Calculated properties

Within HSE06 on r2SCAN geometries, an In atom (with a share of the trapped electrons; neighbours O at 2.18, 2.19, 2.21, 2.24 and 2.40 Å; nearest metal In at 2.81 Å; 5.38 Å from the defect) at interstitial H (charge -1; as a hydroxyl; nearest metals Zn at 2.2 Å, Zn at 2.3 Å, Ga at 2.4 Å, In at 2.7 Å and In at 3.0 Å) in amorphous InGaZnO4 (remark: such values missed their lab check, which had only other elements; a learned potential made the glass; it may ionize in a larger cell; metals trap two of the electrons, and in HSE06 such forms are almost never as stable as charge +1; includes a lasting rearrangement of the glass) is found to have an indium-115 quadrupolar coupling C_Q of 230 MHz and an EFG asymmetry parameter η of 0.72.

Within LAK on r2SCAN geometries, an In atom (bonded to 4 O; 2.72 Å from the defect) at interstitial H (charge +1; as a hydroxyl; nearest metals In at 2.6 Å, In at 2.6 Å, In at 2.7 Å, In at 3.2 Å and In at 3.5 Å) in amorphous In-Ga-Zn oxide (In:Ga:Zn = 4:1:1) (remark: such values missed their lab check, which had only other elements; a learned potential made the glass; the structure isn't a minimum in HSE06) is found to have an indium-115 quadrupolar coupling C_Q of 215 MHz.

Within LAK on r2SCAN geometries, an In atom (bonded to 6 O at 2.11 to 2.45 Å) in a-InGaO (In:Ga = 3:1) (defect-free, quenched sample 4) (remark: such values missed their lab check, which had only other elements; a learned potential made the glass) is found to have an indium-115 quadrupolar coupling C_Q of -117 MHz.

Within r2SCAN meta-GGA, an In atom (with a share of the trapped electrons; neighbours O at 2.11, 2.13 and 2.17 Å; nearest metal In at 2.80 Å; 3.19 Å from the defect) at an O vacancy holding one H (charge -1; as H on metal; the missing O was bonded to 1 In, 1 Ga and 2 Zn; nearest metals Zn at 1.9 Å, Ga at 1.9 Å, Zn at 2.4 Å, In at 3.2 Å and Ga at 3.4 Å) in amorphous InGaZnO_x (In/Ga/Zn molar ratio 3/1/2) (remark: such values missed their lab check, which had only other elements; a learned potential made the glass; it may ionize in a larger cell; metals trap two of the electrons, and in HSE06 such forms are almost never as stable as charge +1) is found to have an indium-115 quadrupolar coupling C_Q of 351 MHz and an EFG asymmetry parameter η of 0.18.

An In atom (bonded to 5 O; to 4 O without the defect; 3.97 Å from the defect) at an O vacancy holding one H (charge +1; as H on metal; the missing O was bonded to 2 In and 1 Zn; nearest metals In at 2.0 Å, Zn at 2.1 Å, In at 2.2 Å, In at 3.1 Å and Zn at 3.7 Å) in a-InZnO (In:Zn = 1:1) was studied in HSE06 on r2SCAN geometries (remark: such values missed their lab check, which had only other elements; a learned potential made the glass), where its indium-115 quadrupolar coupling C_Q equals -313 MHz.

An In atom (bonded to 6 O; to 5 O without the defect; 2.64 Å from the defect) at interstitial H (charge -1; as a hydroxyl; nearest metals In at 2.6 Å, Zn at 2.7 Å, In at 2.7 Å, In at 2.7 Å and Zn at 2.8 Å) in a-InZnO (In:Zn = 2:1) was studied in r2SCAN meta-GGA (remark: such values missed their lab check, which had only other elements; a learned potential made the glass; it may ionize in a larger cell; metals trap two of the electrons, and in HSE06 such forms are almost never as stable as charge +1), where its indium-115 quadrupolar coupling C_Q equals 208 MHz and its EFG asymmetry parameter η equals 0.80.

An In atom (bonded to 5 O at 2.02 to 2.27 Å) in amorphous In-Ga-Zn oxide (In:Ga:Zn = 2:1:2) (defect-free, quenched sample 3) was studied in LAK on r2SCAN geometries (remark: such values missed their lab check, which had only other elements; a learned potential made the glass; the sign means little, as η is near 1), where its indium-115 quadrupolar coupling C_Q equals -198 MHz.

Within r2SCAN meta-GGA, an In atom (bonded to 5 O; 3.37 Å from the defect) at interstitial H (charge +1; as a hydroxyl; nearest metals Zn at 2.4 Å, In at 2.5 Å, In at 2.8 Å, In at 3.0 Å and In at 3.1 Å) in amorphous InGaZnO_x (In/Ga/Zn molar ratio 5/1/3) (remark: such values missed their lab check, which had only other elements; a learned potential made the glass) is found to have an indium-115 quadrupolar coupling C_Q of 395 MHz and an EFG asymmetry parameter η of 0.30.